monoclinic hafnium oxide (P2_1/c, #14), substitutional iridium impurity at the hafnium site, total spin moment of 1 μB in the 0 charge state and 0 μB in the -1 charge state / DFT-HSE06 (remark: such energies were too low in their lab check) / vertical optical emission energy, conduction band to defect, charge 0 before capture 2.24 eV / vertical optical transition energy for electron ionization at q = -1 3.96 eV
GaN (gallium nitride), native nitrogen interstitial, total spin moment of 1 μB in the +2 charge state and 2 μB in the +1 charge state / DD-r2SCAN (remark: such values missed their lab check) / vertical optical emission energy, conduction band to defect, charge +2 before capture 2.13 eV / vertical photoionization energy for hole emission from charge state +2 1.56 eV
beta-Si3N4 (P63/m), Ir on Si's site, net spin 0 μB at charge -3 and 1 μB at charge -4 / HISS (remark: a lower electronic state was found; an unsure charge correction; such values missed their lab check) / vertical optical emission energy, conduction band to defect, charge -3 before capture 0.34 eV / vertical optical transition energy for electron ionization at q = -4 2.87 eV / vertical luminescence energy for valence-band hole capture, initial defect charge -4 3.76 eV / vertical photoionization energy for hole emission from charge state -3 6.28 eV
InP (indium phosphide), substitutional iron impurity at the indium site, total spin moment of 5 μB in the 0 charge state and 4 μB in the -1 charge state / HISS (remark: this level is far from its measurements; such values missed their lab check) / vertical optical emission energy, conduction band to defect, charge 0 before capture 1.17 eV / vertical optical transition energy for electron ionization at q = -1 1.46 eV / vertical luminescence energy for valence-band hole capture, initial defect charge -1 0.27 eV / vertical photoionization energy for hole emission from charge state 0 0.56 eV
Si (silicon), platinum-sodium pair (Pt_Si–Na_i), total spin moment of 1 μB in the +2 charge state and 0 μB in the +1 charge state / DFT-HSE06 (remark: the spin is unsure; the pair isn't bound at some charges; one charge would lose its carrier to a band; such energies were too low in their lab check) / vertical optical emission energy, conduction band to defect, charge +2 before capture 0.99 eV / vertical photoionization energy for hole emission from charge state +2 0.15 eV
Ge (germanium), substitutional copper, total spin moment of 2 μB in the -1 charge state and 1 μB in the -2 charge state / DD-r2SCAN (remark: the spin is unsure; depends on the cell's size; such values missed their lab check) / vertical optical emission energy, conduction band to defect, charge -1 before capture 0.29 eV / vertical optical transition energy for electron ionization at q = -2 0.38 eV / vertical luminescence energy for valence-band hole capture, initial defect charge -2 0.33 eV / vertical photoionization energy for hole emission from charge state -1 0.42 eV
β-gallium oxide (C2/m, #12), substitutional arsenic impurity at the oxygen site, 3-fold Ga-coordinated O site, mean distance 1.87 Å, total magnetic moment 1 μB for q = +2 and 0 μB for q = +1, metastable configuration for q = +2 / HISS (remark: one charge is never the lowest (negative U); the host also self-traps holes; such values missed their lab check) / vertical luminescence energy for valence-band hole capture, initial defect charge +1 0.58 eV / vertical photoionization energy for hole emission from charge state +2 3.10 eV
InGaZnO4 (IGZO) (P2/m, #10), native oxygen interstitial, ordered cations, spin moment of 1 μB in the +1 charge state and 0 μB in the 0 charge state / DD-r2SCAN (remark: such values missed their lab check) / vertical optical emission energy, conduction band to defect, charge +1 before capture 1.22 eV / vertical photoionization energy for hole emission from charge state +1 2.87 eV
A-type lanthanum oxide, oxygen monovacancy, O sublattice position coordinated by 6 La atoms, mean separation 2.73 Å, total spin magnetization 1 μB (charge state +1), 0 μB (charge state 0) / DD-r2SCAN (remark: the host also self-traps holes; such values missed their lab check) / vertical luminescence energy for valence-band hole capture, initial defect charge 0 3.99 eV / vertical photoionization energy for hole emission from charge state +1 5.31 eV
HfSiO4 (hafnium silicate) (I4_1/amd, #141), silicon monovacancy, net magnetization 1 μB (q = -3), 0 μB (q = -4), metastable geometry for q = -3 / DFT-HSE06 (remark: one charge is never the lowest (negative U); an unsure charge correction; such energies were too low in their lab check) / vertical optical emission energy, conduction band to defect, charge -3 before capture 3.27 eV / vertical optical transition energy for electron ionization at q = -4 5.72 eV / vertical luminescence energy for valence-band hole capture, initial defect charge -4 1.53 eV / vertical photoionization energy for hole emission from charge state -3 3.97 eV
bixbyite indium oxide (Ia-3, #206), native oxygen interstitial, total spin moment of 1 μB in the -1 charge state and 0 μB in the -2 charge state / DD-r2SCAN (remark: one charge is never the lowest (negative U); the host also self-traps holes; such values missed their lab check) / vertical luminescence energy for valence-band hole capture, initial defect charge -2 1.36 eV
HfZrO4 (Pc), Co on Hf's site, net spin 4 μB at charge +1 and 5 μB at charge 0, in a metastable form at charge +1 / DFT-HSE06 (remark: the same atoms are lower as another defect; may be a broken-symmetry spin state; such energies were too low in their lab check) / vertical optical emission energy, conduction band to defect, charge +1 before capture 4.00 eV